Q: What does r²SCAN give for CdTe (space group F-43m) (in tension along [100], other stresses relaxed)?
A: The interatomic distance of the most elongated Cd-Te neighbor pair at 12.5% strain in tension is 2.880 Å, the interatomic distance of the most elongated Cd-Te neighbor pair at 15% strain in tension is 2.893 Å, the interatomic distance of the most elongated Cd-Te neighbor pair at 17.5% strain in tension is 2.907 Å, the interatomic distance of the most elongated Cd-Te neighbor pair at 20% strain in tension is 2.923 Å, the interatomic distance of the most elongated Cd-Te neighbor pair at 22.5% strain in tension is 2.941 Å and the interatomic distance of the most elongated Cd-Te neighbor pair at 25% strain in tension is 2.960 Å.